Simulation summary

Q: What does r²SCAN give for the (105) facet of TaW$_2$Mo$_2$ [P4/nmm]?
A: The surface formation energy is 3.26 J/m^2.

Q: What does r²SCAN give for the (11-20) surface of NiPt3Al6 [P-3m1] (no spin)?
A: The surface formation energy is 1.62 J/m^2.

Q: What does r²SCAN give for the (201) facet of Sc$_3$Zr$_4$Ir$_4$Cu$_3$Sn$_3$Sb$_4$ [C2] (remark: may be polar)?
A: The surface formation energy is 1.71 J/m^2.

Task: estimate the r2SCAN+rVV10 result for the (100) facet of NbIrPt$_6$B [P4/mcc].
Answer: surface formation energy 2.01 J/m^2

Q: What does r²SCAN give for the (001) facet of LiTaO$_2$ [Cm] (remark: may be polar)?
A: The surface formation energy is 0.98 J/m^2.

Q: What does r²SCAN give for the (100) facet of Li$_2$ZnF$_4$ [Fd-3m]?
A: The surface formation energy is 0.70 J/m^2.

Task: estimate the r²SCAN result for the (11-1) facet of Rb$_2$KHgInTeS$_3$ [P2$_1$/c].
Answer: surface formation energy 0.21 J/m^2

Task: estimate the r²SCAN result for the (103) facet of Hf$_3$NiPt$_2$ [Pnma] (no spin).
Answer: surface formation energy 1.94 J/m^2

Q: What does r2SCAN+rVV10 give for the (331) facet of full-Heusler Fe$_2$TiSn?
A: The surface formation energy is 2.08 J/m^2.

Task: estimate the r2SCAN+U+rVV10 result for the (101) surface of Fe(NO3)2 [P21/c].
Answer: surface formation energy 0.45 J/m^2

Q: What does r²SCAN give for the (001) facet of LaCoAl [P4/nmm]?
A: The surface formation energy is 0.43 J/m^2.

Task: estimate the r²SCAN result for the (10-12) surface of Sc4ZrNb3Al6 [P6mm].
Answer: surface formation energy 1.93 J/m^2

Q: What does r²SCAN give for the (01-12) facet of Sr$_3$Rh$_2$O$_9$ [R-3c]?
A: The surface formation energy is 0.51 J/m^2.

Q: What does r2SCAN+rVV10 give for the (001) facet of BaAg$_2$GeS$_4$ [I-42m] (remark: may be polar)?
A: The surface formation energy is 0.87 J/m^2.

Q: What does r²SCAN give for the (11-1) facet of La$_2$O$_2$(O$_2$) [C2/m]?
A: The surface formation energy is 0.72 J/m^2.

Task: estimate the r2SCAN+rVV10 result for the (1-11) facet of Hf$_2$Zr$_4$SiBr$_{12}$ [P-1] (remark: perhaps lowered by a distortion).
Answer: surface formation energy 0.32 J/m^2